{"compound": "adsorbate-free Pt(111)", "system": "one impact of a neutral 14.3 eV Xe atom, angle to normal: 45°, impact parameters: 1.61 Å and 0.84 Å (two top-layer Pt atoms), slab temperature: 0 K, depth origin: topmost host atom, positive downward", "method": "r2SCAN molecular dynamics", "remark": "one trajectory, not a mean", "change in potential energy ΔU at t = 1.3 fs [eV]": -0.06, "change in potential energy ΔU at t = 16.5 fs [eV]": -0.10, "change in potential energy ΔU at t = 30.6 fs [eV]": -0.11, "change in potential energy ΔU at t = 44.8 fs [eV]": -0.04, "change in potential energy ΔU at t = 59 fs [eV]": 0.47, "change in potential energy ΔU at t = 74 fs [eV]": 3.37}
{"compound": "the product complex of the gas-phase ligand exchange Hf(N(CH3)2)4 + AlH3 → HfH(N(CH3)2)3 + AlH2(N(CH3)2)", "system": "singlet", "method": "PW6B95-D3(BJ)//ωB97X-D3(BJ)", "remark": "not checked against measurements", "ΔH(298 K) relative to separated reactants [kJ/mol]": -175.3}
{"compound": "Ce-doped m-ZrO2 (P21/c), 3.12 cat% Ce", "system": "cell and ions relaxed to zero stress, single Zr31CeO64 SQS cell", "method": "DFT (PBEsol)", "remark": "not checked against measurements", "energy referenced to the polar Pca21 structure [meV per formula unit]": -46.3}
{"compound": "gas-phase dissociative electron attachment e⁻ + GaH2Et → GaHEt + H⁻", "method": "ωB97M-V//ωB97X-D3(BJ)", "remark": "not checked against measurements", "thermodynamic energy threshold E_thr at 0 K [eV]": 2.64}